## SeOCl<sub>2</sub> (P2<sub>1</sub>/c, #14)
r2SCAN+rVV10 results
electrons per atom (filled shells, Se 4p): 2.3
band centre from the valence band top (filled shells, Se 4p): -4.36 eV
electrons per atom (filled shells, Cl 3p): 5.2
band centre from the valence band top (filled shells, Cl 3p): -1.40 eV
electrons per atom (filled shells, O 2p): 4.7
band centre from the valence band top (filled shells, O 2p): -2.29 eV

## AgCuI<sub>2</sub>Br<sub>6</sub> (P-1, #2)
DFT-HSE06 results
sizes of the largest moments within atomic spheres (Cu): 0.52 μB
sizes of the largest moments within atomic spheres (Ag): 0.21 μB
sizes of the largest moments within atomic spheres (I): 0.11 μB

## Mg<sub>2</sub>PdAu<sub>5</sub> intermetallic (Pbam, #55)
DFT-r2SCAN results
states at Fermi level with spin-orbit coupling: 0.34 per eV per atom

## Ba<sub>2</sub>Pt<sub>4</sub>SnSb<sub>3</sub> (barium platinum tin antimonide) (P-4m2, #115)
DFT-r2SCAN results
width of hyperbolic range: 0.00 eV
mean interband ε2 from 800 to 2500 nm: 26